Simulation summary

At the r2SCAN+D3(BJ) level, Ga3Al3P2As4 (P3m1) shows an orientationally averaged effective hole mass (harmonic average) of 0.249 m_0.
At the r2SCAN+D3(BJ)-ATM level, ordered LiGaS1.5Se0.5 (C2) shows an orientationally averaged effective hole mass (harmonic average) of 0.605 m_0.
At the DFT-PBEsol level, CdAlSbSe (R3m) shows an orientationally averaged effective hole mass (harmonic average) of 0.154 m_0, an isotropic shear modulus μ (Hill approximation) of 22.34 GPa, an E_Hill of 58.59 GPa, an elastic modulus C11 of 86.00 GPa and an elastic modulus C12 of 35.65 GPa.
According to r2SCAN+D3(BJ), Sc2YAl2N5 (R3m) has an orientationally averaged effective hole mass (harmonic average) of 0.428 m_0.
According to DFT (LDA), NaTlS (P3m1) has an orientationally averaged effective hole mass (harmonic average) of 0.733 m_0.
According to WC, SrAg2S2 (P-3m1) has an orientationally averaged effective hole mass (harmonic average) of 0.313 m_0.
At the DFT-r2SCAN level, ordered LiCd0.5Zn0.5As (R3m) shows an orientationally averaged effective hole mass (harmonic average) of 0.138 m_0.
At the DFT-HSE06 level, GdY3O4F4 (Cm) (remark: doubtful) shows an orientationally averaged effective hole mass (harmonic average) of 2.652 m_0.